orthorhombic PtAu4Ag in Cmc2_1, No. 36, (010) slab, 14.8 Å thin film
functional: PBEsol
remark: doubtful: this method may have relaxed the cell to another structure than the given one
E_vac − EF: 5.09 eV

tetragonal Pt2NiZn in I4/mmm, No. 139, (100) slab, 7.8 Å thin film
functional: HSE06
E_vac − EF: 4.69 eV

tetragonal Co4Cu in I4/m, No. 87, (101) slab, 8.9 Å thin film
functional: r²SCAN
E_vac − EF: 4.15 eV

Ge2S3Te, sheet
functional: r2SCAN+rVV10
E_vac − EF: 5.37 eV